Cu6MgO8 [Fm-3m]
functional: r²SCAN
μ0M: 0.13 T
spin polarization P at the Fermi energy: 64 %

Fe3OF5 [C2/m]
functional: r²SCAN+U
μ0M: 0.11 T

CsMgUBr6 [P-31c]
functional: r²SCAN+U
μ0M: 0.094 T

CuMoBr6 [R-3]
functional: r²SCAN+U+rVV10
μ0M: 0.058 T
spin polarization P at the Fermi energy: 100 %

Ba3CaIrO6 [R-3c]
functional: r²SCAN
μ0M: 0.065 T

Ni6SnS2 [I4mm]
functional: r²SCAN
μ0M: 0.030 T
spin polarization P at the Fermi energy: 22 %

FeCoSi [P63/mmc]
functional: r²SCAN
μ0M: 1.14 T
spin polarization P at the Fermi energy: -46 %

Cs2Mg3AcF12 [R-3m]
functional: r²SCAN
μ0M: 0.040 T
spin polarization P at the Fermi energy: -100 %

K2NpBr2Cl4 [C2/m]
functional: r²SCAN+rVV10
μ0M: 0.12 T

K6Zn3F14 [P3]
functional: r²SCAN
μ0M: 0.058 T

Ti5MoMn6 [Immm]
functional: r²SCAN
μ0M: 0.22 T
spin polarization P at the Fermi energy: -74 %

Sr8In2Ga [C2/m]
functional: r²SCAN
μ0M: 0.026 T
spin polarization P at the Fermi energy: 94 %